Simulation summary

compound	symmetry	case	theory	remark	result
tetragonal ordered MgHf0.5Zr0.5Rh2	P4/mmm, tetragonal	hafnium-site tantalum (Ta(Hf)), 1 in 4	r2SCAN+rVV10	-	DOS near EF (about ±0.4 eV) 0.331 states/eV per atom
ZrCu4Al8	C2/m	Cd substituting for Al (12-fold site), 1 in 16	HSEsol	-	DOS near EF (about ±0.4 eV) 0.264 states/eV per atom
tetragonal ordered BaIn3.5Al0.5	P-4m2, tetragonal	neutral indium on the aluminum site (In(Al)), 40-atom cell	r2SCAN+D3(BJ)	-	DOS near EF (about ±0.4 eV) 0.259 states/eV per atom
Sr4Ni4Sn2Si3Ge3	Cm	-	HSE06	-	DOS near EF (about ±0.4 eV) 0.337 states/eV per atom
Co8Ga	I4/mmm	Zn substituting for Co (next to 11 Co and 1 Ga), 12.5% Zn	vdW-DF2	-	DOS near EF (about ±0.4 eV) 1.067 states/eV per atom; spin polarization near the Fermi level -61.07 %; total magnetization of the cell 9.798 μ_B; highest spin moment of any atom 1.447 μ_B
monoclinic CaMgAl	C2/m, monoclinic	-	vdW-DF-C09	-	DOS near EF (about ±0.4 eV) 0.578 states/eV per atom
tetragonal NbV5Mo2	I4/mmm, tetragonal	neutral vanadium vacancy (Vac(V)) (next to 8 V), 32-atom cell	HSE12	-	DOS near EF (about ±0.4 eV) 0.876 states/eV per atom
monoclinic TiSTe	P2/m, monoclinic	tellurium-site selenium (Se(Te)), 1 in 8	r2SCAN+D3(BJ)	-	DOS near EF (about ±0.4 eV) 0.353 states/eV per atom
rocksalt ScSe	-	scandium-site platinum (Pt(Sc)), 1 in 16	r2SCAN+SOC	-	DOS near EF (about ±0.4 eV) 0.577 states/eV per atom
orthorhombic Pd4Al7Co	Amm2, orthorhombic	middle pair	r2SCAN	doubtful	DOS near EF (about ±0.4 eV) 0.425 states/eV per atom; spin polarization near the Fermi level -13.10 %; total magnetization of the cell 3.631 μ_B; E(pair) − E(isolated defects) -0.105 eV
monoclinic SnGe2	C2/m, monoclinic	-	rMS-RPBEl	-	DOS near EF (about ±0.4 eV) 0.073 states/eV per atom
rhombohedral Ta8CuN9	R3m, rhombohedral	close pair	r2SCAN+SOC	-	DOS near EF (about ±0.4 eV) 0.243 states/eV per atom; E(pair) − E(isolated defects) -1.077 eV
tetragonal V3B2	P4/mbm, tetragonal	boron-site fluorine (F(B)), 1 in 12	OFR2	-	DOS near EF (about ±0.4 eV) 0.410 states/eV per atom
triclinic NbMo3Se7Te	P1, triclinic	molybdenum-site scandium (Sc(Mo)) (next to 5 Se and 1 Te), 1 in 6	rVV10	-	DOS near EF (about ±0.4 eV) 0.642 states/eV per atom
Ca2Ni4InSb3	P-4m2	-	MS-PBEl	-	DOS near EF (about ±0.4 eV) 0.534 states/eV per atom
cubic Pt7Sb	Fm-3m, cubic	antimony-site indium (In(Sb)), 25% In	r2SCAN	-	DOS near EF (about ±0.4 eV) 0.951 states/eV per atom
orthorhombic HfCoSi	Pnma, orthorhombic	neutral cobalt interstitial (Co(i)), 24-atom cell	r2SCAN	-	DOS near EF (about ±0.4 eV) 0.556 states/eV per atom
tetragonal TiNb2TaC4	P4/mmm, tetragonal	neutral carbon vacancy (V(C)) (next to 4 Nb and 2 Ta), 32-atom cell	HSEsol	-	DOS near EF (about ±0.4 eV) 0.260 states/eV per atom
tetragonal SrCoRuGe2	I-4m2, tetragonal	neutral ruthenium interstitial (Ru(i)), 25-atom cell	BEEF-vdW	-	DOS near EF (about ±0.4 eV) 0.607 states/eV per atom
trigonal HfRhGe	P31m, trigonal	-	PBEsol	-	DOS near EF (about ±0.4 eV) 0.588 states/eV per atom
tetragonal USbTe	P4/nmm, tetragonal	uranium-site hafnium (Hf(U)), 1 in 8	HSE06	-	DOS near EF (about ±0.4 eV) 0.331 states/eV per atom; spin polarization near the Fermi level 45.55 %; total magnetization of the cell 19.68 μ_B; highest spin moment of any atom 2.687 μ_B
tetragonal UIrSi3	I4mm, tetragonal	neutral silicon on the iridium site (Si(Ir)), 25-atom cell	HSE06	-	DOS near EF (about ±0.4 eV) 0.361 states/eV per atom; spin polarization near the Fermi level 8.58 %; total magnetization of the cell 12.21 μ_B; highest spin moment of any atom 2.291 μ_B
α-Ta2C	P-3m1	Zr substituting for Ta, 1 in 18	SCAN+rVV10	-	DOS near EF (about ±0.4 eV) 0.279 states/eV per atom
monoclinic Pt3In	C2/m, monoclinic	-	r2SCAN+SOC	-	DOS near EF (about ±0.4 eV) 0.581 states/eV per atom
tetragonal Hf2Ir2CoNiGa2	P-4m2, tetragonal	-	r2SCAN	-	DOS near EF (about ±0.4 eV) 0.417 states/eV per atom; spin polarization near the Fermi level 26.32 %; highest spin moment of any atom 1.419 μ_B
tetragonal Ag15InSn4	P4/mmm, tetragonal	neutral oxygen at an interstitial site (O(i)), 40-atom cell	r2SCAN	-	DOS near EF (about ±0.4 eV) 0.307 states/eV per atom
CaCu7O12	Im-3	neutral O vacancy, 40-atom cell	r2SCAN+D3(BJ)-ATM	-	DOS near EF (about ±0.4 eV) 0.423 states/eV per atom
monoclinic LaNi8P2	C2/m, monoclinic	neutral nickel vacancy (V(Ni)) (next to 9 Ni and 1 P), 33-atom cell	PBEsol	-	DOS near EF (about ±0.4 eV) 0.762 states/eV per atom
A15 V3Ni	-	nickel-site titanium (Ti(Ni)), 1 in 8	PBEsol	-	DOS near EF (about ±0.4 eV) 1.235 states/eV per atom
La5InTe4	I4/m	neutral Te vacancy, 30-atom cell	HSE06	-	DOS near EF (about ±0.4 eV) 0.424 states/eV per atom
tetragonal RuIr3	I4/mmm, tetragonal	-	rVV10	-	DOS near EF (about ±0.4 eV) 0.904 states/eV per atom
cubic Nb6MnRh	Pm-3, cubic	-	r2SCAN+SOC	-	DOS near EF (about ±0.4 eV) 0.843 states/eV per atom